Cu (Fm3̄m), solute element Al at the (100)-oriented free surface, unreconstructed, with the step along [011], on the vicinal (9 -1 1) surface with terraces 11.4 Å wide, one Al per 7.6 Å of step, with Al in place of a top-layer Cu atom at the step's foot by GGA-PBEsol (remark: converged only to about 0.04 eV) => WF shift vs. the pristine surface 0.01 eV
Mo (Im3̄m), solute element Ag at the (110)-oriented free surface, unreconstructed, with the step along [1-11], on the vicinal (5 4 -1) surface with terraces 11.5 Å wide, one Ag per 8.1 Å of step, with Ag attached to the step as an adatom by GGA-PBEsol (remark: converged only to about 0.04 eV) => WF shift vs. the pristine surface -0.07 eV
Ru (P63/mmc), solute Si on the (0001) surface, unreconstructed, with the A step (close-packed, with a square microfacet), on the vicinal (01-19) surface with terraces 10.5 Å wide on average, between A and B steps in turn, one Si per 8.1 Å of step, with Si in place of a step-edge Ru atom by GGA-PBEsol (remark: converged only to about 0.04 eV) => WF shift vs. the pristine surface 0.02 eV
Pd (Fm3̄m), solute element Cd at the (111)-oriented free surface, unreconstructed, with the A step (close-packed, with a square microfacet), on the vicinal (557) surface with terraces 13.4 Å wide, one Cd per 8.2 Å of step, with Cd as an adatom on the terrace, in an hcp hollow by GGA-PBEsol (remark: converged only to about 0.04 eV) => WF shift vs. the pristine surface -0.52 eV
Pt (Fm3̄m), H adatom on the (111) surface, unreconstructed, with the B step (close-packed, with a triangular microfacet), on the vicinal (332) surface with terraces 12.8 Å wide, one H per 8.3 Å of step, with H at the step, in an fcc hollow, bonded to 2 Pt of the step's edge and 1 Pt of the terrace by GGA-PBEsol (remark: converged only to about 0.04 eV) => WF shift vs. the pristine surface -0.01 eV
Ni (Fm-3m), solute Cd on the (100) surface, unreconstructed, with the step along [011], on the vicinal (9 -1 1) surface with terraces 11.0 Å wide, one Cd per 7.3 Å of step, with Cd as an adatom on the terrace by GGA-PBEsol (remark: converged only to about 0.04 eV) => WF shift vs. the pristine surface -0.50 eV